DFT results

Within PET-OMAD-S+D3(BJ) (machine-learned potential), an ultrathin sheet of Bi4Sb2Se3Te6 in #8 (1 monolayer) is found to have a cleavage energy Ecl of 0.7 J/m^2.
An ultrathin sheet of ordered In0.5Ga0.5S in #160 (2-layer) was studied in PET-MAD-S 1.6+D3(BJ) (machine-learned potential), where its cleavage energy Ecl equals 0.3 J/m^2.
Within PBE+D3(BJ), a sheet of Sb2OS2 in P4/nmm (2 layers) is found to have a cleavage energy Ecl of 0.7 J/m^2.
Within PBE+D3(BJ), an ultrathin sheet of 1T-SnSe2 (3-layer) is found to have a cleavage energy Ecl of 0.4 J/m^2.
Within PBE+D3(BJ), an ultrathin sheet of HfSeTe in #156 (1 monolayer) is found to have a cleavage energy Ecl of 0.5 J/m^2.
An ultrathin sheet of BiSbS3 in #8 (2-layer) was studied in PBE+D3(BJ), where its cleavage energy Ecl equals 0.3 J/m^2.
Within PBE+D3(BJ), an ultrathin sheet of SnPtS4 in #12 (4-layer) is found to have a cleavage energy Ecl of 0.4 J/m^2.
Within SevenNet-0+D3(BJ) (machine-learned potential), an ultrathin sheet of 4H-SnS2 (1 monolayer) is found to have a cleavage energy Ecl of 0.3 J/m^2.